DFT results

HfO2:Ce (12.5 cat%) in the monoclinic P21/c phase, film constrained in plane to the (111) net of the polar phase, biaxially strained by +2%, own lowest-energy orientation, alloy modeled by one Hf28Ce4O64 SQS
functional: r2SCAN+rVV10
average AIM (Bader) charge of Ce: 2.40 e